We ran HSE06@PBE on hexagonal Li₃N (space group P6/mmm) (under biaxial strain of +1% in the (0001) plane, other dimensions fixed) and found that its theoretical band gap is 2.05 eV. In the lab, unstrained Li3N (P6/mmm) shows a band gap of 2.2 eV (300 K).
When monoclinic Li₂ScAsS₄ (space group C2/m) is calculated with MS2, the theoretical band gap is 1.87 eV.
We ran rVV10 on trigonal W₂MoReS₈ (space group P3m1) (under +1.5% shear between [11̄00] and [0001]) and found that its theoretical band gap is 0.00 eV.
When CoNi2Si6 (space group Immm) (-1.5% uniaxial strain along [100]) is calculated with PBEsol, the theoretical band gap is 0.00 eV.
When BaY2Zr (space group P-6m2) (+1% uniaxial strain along [1-100]) is calculated with PBE, the theoretical band gap is 0.00 eV.
When rhombohedral SnSb₂S₂Te₂ (space group R3m) is calculated with LDA, the theoretical band gap is 0.00 eV.
When CsAu2Br3 (space group Cmcm) is calculated with HSE06@PBE, the theoretical band gap is 2.31 eV.
We ran HSE06@PBE on YAl7N8 (space group P4/mmm) (at 1.5 GPa) and found that its theoretical band gap is 1.65 eV.
When B1 MgO is calculated with PBE, the theoretical band gap is 4.47 eV. In experiments on MgO (Fm-3m), the band gap is 7.83 eV.
When In3AlGa2N6 (space group P31m) is calculated with mBJ, the theoretical band gap is 1.62 eV.
We ran PW91 on monoclinic Pd₂AuAg (space group C2/m) and found that its theoretical band gap is 0.00 eV.
We ran PW91 on TaZrTi2Si4 (space group Pm) and found that its theoretical band gap is 0.00 eV.